DFT results

Compound & Space group & Case & Method & Remark & top zone-centre optical mode [1/cm] \\
\hline
B4PAs2Sb & R3m & - & GFN1-xTB (tight binding) & without LO-TO splitting & 769 \\
CdZn3Se2Te2 & Cm & - & DFT (PBEsol) & without LO-TO splitting & 210 \\
triclinic PtS2Cl6 & P-1, triclinic & at 8 GPa & optB88-vdW & without LO-TO splitting & 467 \\
trigonal FrLi3S2 & P-3m1, trigonal & - & PET-MAD-S 1.6 (machine-learned potential) & without LO-TO splitting & 622 \\
GaAl3SbAs3 & R3m & - & DFT-LDA & without LO-TO splitting & 369 \\
rhombohedral Al5PSb4 & R3m, rhombohedral & - & DFT (r2SCAN) & without LO-TO splitting & 424 \\
tetragonal Rh6CuNiAl4 & I4/mmm, tetragonal & -2.25% biaxial strain in the (100) plane, other dimensions held & PET-OMat-S (machine-learned potential) & without LO-TO splitting & 386 \\
orthorhombic Hg4SSe2Te & Amm2, orthorhombic & - & DFT (PBEsol) & without LO-TO splitting & 233 \\
orthorhombic InGa2AlP4 & Pmm2, orthorhombic & - & DFT (r2SCAN) & without LO-TO splitting & 446 \\
Na2CdZn3AlGaS8 & P1 & - & DFT (PBEsol) & without LO-TO splitting & 444 \\
rhombohedral Nb2V3Ni & R-3m, rhombohedral & - & PET-OMat-S (machine-learned potential) & without LO-TO splitting & 341 \\
MgYZn2Hg & I-4m2 & - & HSEsol & without LO-TO splitting & 251 \\